Calculated properties

At the transition-state theory on r²SCAN+rVV10 level, the reaction Si2Cl6 → Si(SiCl3)Cl2* + Cl* at a full inhibitor layer of aniline (bound by aniline → C6H6N* + ½ H2; 2.0 per nm²) on bare W(110) (1.48 nm² cell, gas at 10 Pa) (remark: not checked against measurements; from a constrained structure, not a true saddle; other bonds change too; with estimated vibrations) shows an Arrhenius activation energy for reaction from the adsorbed state (400 °C) of 0.14 eV, a log10 of the pre-exponential factor for the reaction from the adsorbed state in s⁻¹ at 400 °C of 13.2, a log10(k/s⁻¹) from the adsorbed state at 400 °C of 12.1, a decadic logarithm of the reverse reaction rate constant, k in s⁻¹, at 400 °C of 12.3 and a log10 of the forward turnover frequency in s⁻¹ at 400 °C, neglecting the reverse reaction of 4.1.

At the r²SCAN level, a silicon atom occupying a gallium lattice site paired with a vacancy on the oxygen sublattice in GaInO4Zn (space group P2/m, #10) (with its cations ordered, in its lowest form at each charge) (remark: the pair may not be bound; not checked against measurements) shows a lowest principal value of the defect elastic dipole, q = +3, Fermi energy at the valence-band maximum (expansion positive) of -3.2 eV, a middle principal elastic dipole moment at charge +3, Fermi level at VBM (sign convention: positive expands the crystal) of 5.6 eV and a P1 in the +3 charge state for EF = Ev (elastic dipole principal values ordered P1 ≥ P2 ≥ P3, positive for dilatation of the crystal) of 18.9 eV.

At the HSE06 (relaxed in HSE06) level, F_i defect in amorphous In-Ga-Zn oxide, cation ratio In:Ga:Zn = 1:1:4 (at a site where it rests at charge -1 as a fluoride ion, with F bonded to Zn at 1.92 Å, In at 2.11 Å, Fermi level at the conduction band minimum, against ½F2) (remark: a learned potential made the glass; not checked against measurements; one site in one model) shows a defect formation energy, q = -1 of -2.98 eV.

According to r²SCAN+rVV10//rev-vdW-DF2, CNH2/NiSi(010) (Ni/Si-terminated, axis convention b < a < c) (remark: the same calculation in rev-vdW-DF2 missed its lab check) has a formation energy relative to CH4(g), NH3(g) and H2(g) of 1.18 eV.

At the ωB97M-V//ωB97X-D3(BJ) level, the reaction YI2(OH)(g) + e⁻ → YI(OH)(g) + I⁻(g) (remark: not checked against measurements) shows a thermochemical threshold at 0 K of 0.96 eV.

At the transition-state theory on optB88-vdW//r²SCAN+rVV10 level, the reaction MoO2(acac)2 → C10H13MoO6* + H* (by C-H scission; MoO2(acac)2 = bis(acetylacetonato)dioxomolybdenum) at a full inhibitor layer of butanethiol (bound by BuSH → C4H9S* + ½ H2; 5.9 per nm²) on bare Mo(110) (1.54 nm² cell, gas at 10 Pa) (remark: not checked against measurements; from a constrained structure, not a true saddle; the inhibitors move aside, over an unknown barrier; with estimated vibrations) shows an Arrhenius activation energy for reaction from the adsorbed state (250 °C) of 5.04 eV, a log10(k/s⁻¹) from the adsorbed state at 250 °C of -39.1 and a lg of the reactive collision probability at the surface at 250 °C of -49.6.

At the r²SCAN+rVV10 level, the etch step (*N)2(*NH)SiH + H2O(g) → (*N)2SiH(OH)···*NH2 (H2O adding across the Si-N back bond (to *NH)) on (0001) surface of β-Si3N4 terminated by NH2 (6.0 nm⁻²) and NH (6.0 nm⁻²) (1.50 nm² cell) shows a shift in the cell's outward dipole moment in the adsorbed-product state, referenced to the surface before the step of -0.02 e Å.

According to PBEsol ΔSCF on r²SCAN+rVV10 geometries, a C atom (in C6H16NSi; bonded to 3 H and Si; one of 2 alike) of the adsorbed product of the step O-H* + SiMe3(NEt2) → O-SiMe2(NEt2)* + CH4 on α-cristobalite SiO2(101) surface with 4.9 single silanol groups per nm² (coverage 0.61 per nm²) (remark: its lab check passed, but had no case like this; the product may have lower forms) has a C 1s binding energy (referenced to the vacuum level of the adsorbate-free surface, calibrated to one measured line) of 289.96 eV.

According to HSE06, interstitial hydrogen in amorphous Ga2O3 (mean over sites) (remark: a learned potential made the glass; not checked against measurements) has a lowest single-hop barrier, charge +1, proton hopping to another O of 0.68 eV and a lowest Eb, metal-bound H → OH, single hop, charge -1 of 1.39 eV.

According to detailed balance with unit sticking on r²SCAN+rVV10//rev-vdW-DF2, adsorbed TiI4 on Si–Ti-terminated C54-TiSi2(131) (lattice constants ordered a < b < c) (remark: the same calculation in rev-vdW-DF2 missed its lab check on binding energies; some starts fell apart, so it may be short-lived) has a log10 of the desorption rate constant in s⁻¹ at 200 °C of -26.5, a log10 of the desorption rate constant in s⁻¹ at 300 °C of -18.8 and a log10 of the desorption rate constant in s⁻¹ at 400 °C of -13.4.

At the r²SCAN+rVV10 level, AlMe3 adsorbed on GaAs(110), with one OH on each top Ga and one H on each top As (coverage 0.74 per nm², intact) (remark: not checked against measurements; counts from the monomer, though the vapour can be largely dimers; the surface is metastable, as it has a lower form; at best metastable, as a reacted form is lower in r2SCAN+rVV10) shows an adsorption energy (negative if bound) of -1.59 eV.

According to PBEsol at r²SCAN's lattice, N on Si's site next to interstitial O in diamond cubic Si (space group Fd-3m) (charge 0, C1 symmetry, local vibrational mode: the 3rd highest of 4) has a vibrational wavenumber in the harmonic approximation using a cell with 64 sites and a single k point of 661 cm⁻¹.

At the RPBE//rev-vdW-DF2 level, cleavage of adsorbed HI into coadsorbed H and I on an Rh(111) surface with a preexisting I coverage of 6.0 nm⁻² (1.01 nm² cell) (remark: the saddle is mainly another motion than the bond's breaking) shows a reverse barrier height, Eb,rev, from products at infinite separation on the surface of 1.09 eV.

According to LAK + Boltzmann transport with a constant mean free path, Ge3Zr5 (space group P63/mcm, #193) (r2SCAN structure) (remark: not checked against measurements) has an orbital contribution to the transverse MR ratio (3-axis avg., B·λ = 100 T·nm) of 1.7 %, an orbital contribution to the transverse MR ratio (3-axis avg., B·λ = 1000 T·nm) of 40 %, an orbital LMR at B × MFP = 100 T nm (mean of three axes) of 0.59 % and an orbital LMR at B × MFP = 1000 T nm (mean of three axes) of 12 %.

At the HSE06 level, a ruthenium atom occupying a germanium lattice site in argutite (GeO2) (in its lowest form at each charge) (remark: not checked against measurements) shows an Ω_rel at q = 0 of 3.8 Å³.

At the HSE06 level, a vacancy of Se beside a vacancy of Se across the layer in free-standing monolayer SnSe (puckered) (remark: an unsure charge correction; such values missed their lab check) shows a (+2/0) transition level above the valence band of 0.42 eV, a (+2/0) transition level below the conduction band of 1.18 eV and an ε(+2/0) − E_vac of -4.36 eV.

According to PBEsol, CSi (space group P63mc, #186) (4H polytype, in shear on (0001) along [1-100], other stresses relaxed) has a Cauchy shear stress at 1.4% shear strain of 2.20 GPa, a Cauchy shear stress at 3.5% shear strain of 5.46 GPa, a Cauchy shear stress at 7% shear strain of 10.7 GPa, a Cauchy shear stress at 10.5% shear strain of 15.6 GPa, a Cauchy shear stress at 14% shear strain of 19.9 GPa and a Cauchy shear stress at 17.5% shear strain of 23.5 GPa.

According to r²SCAN+rVV10, one Ag atom on substrate-free monolayer 1H-WS2 with a W-centred vacancy complex that includes all six S neighbours, three from each face (where it lands) (remark: this method missed its lab check) has a magnitude of z relative to the sheet midplane of 0.00 Å.

At the RPBE ΔSCF on r²SCAN+rVV10 geometries level, a surface Si atom (bonded to 3 Co and Si, and to N of the adsorbate; level with the adsorbate-free surface's top heavy atom; one of 2 alike) beside intact adsorbed SiMe2(NMe2)2 on bare CoSi2(111) slab whose topmost trilayer is Si–Co–Si (coverage 0.91 per nm²) (remark: its lab check passed, but had no case like this) shows a Si 2p3/2 core-level binding energy relative to EF (calibrated against one experimental peak) of 99.44 eV and a Si 2p3/2 relative binding energy (substrate line set to zero) of -0.06 eV.

At the rev-vdW-DF2 level, δ-Ni2Si(100) (axes b < a < c), Ni-terminated: cyclo[C(CH2CH3)(SiI3)CHCHCHCH]* → cyclo[C(CH2CH3)(SiI2)CHCHCHCH]* + I* (remark: not checked against measurements) shows a reaction energy E_rxn, non-interacting separate adsorbates of -2.64 eV.

At the scalar-relativistic r²SCAN level, an isolated neutral Li–As atom pair (lowest electronic state found, the interaction energy over the bare nuclei's repulsion) (remark: not checked against measurements) shows a screening function φ(0.1 Å) of 0.490, a screening function φ(0.125 Å) of 0.426, a screening function φ(0.15 Å) of 0.371, a screening function φ(0.2 Å) of 0.282, a screening function φ(0.25 Å) of 0.217 and a screening function φ(0.3 Å) of 0.172.

According to non-spin-polarized r²SCAN+rVV10//rev-vdW-DF2, CH3N(C)CH3(ads) → CH3N(C)CH2(ads) + H(ads) on the Ru(0001) surface (remark: the same calculation in rev-vdW-DF2 missed its lab check; these minima needn't be the lowest) has a forward reaction barrier relative to the local minimum directly before the TS of 0.831 eV and a reverse activation barrier from the local minimum immediately after the transition state of 0.598 eV.

According to PBEsol ΔSCF on r²SCAN+rVV10 geometries, a surface O atom (bonded to 2 Al, and to Si of the adsorbate; accepting an H bond from O; 0.2 Å above the adsorbate-free surface's top heavy atom) beside the adsorbed product of the step O-SiMe2(NMe2)* + H2O → O-SiMe2(OH)* + HNMe2 (earlier: SiMe2(NMe2)2 binds at O-H and loses NMe2 as HNMe2) on hydroxylated α-Al2O3(0001), with 15.3 bridging OH per nm² (coverage 0.73 per nm²) (remark: its lab check passed, but had no case like this; the product may have lower forms) has an O 1s binding energy (referenced to the vacuum level of the adsorbate-free surface, calibrated to one measured line) of 535.07 eV and an O 1s relative binding energy (substrate line set to zero) of 0.73 eV.

At the PBEsol level, LaTe3 (space group Cmcm) (r2SCAN structure, axes a < c < b) (remark: without dispersion, so weakly bound layers or chains may lie too far apart) shows a ⟨vF⟩ of 13.7 ×10⁵ m/s.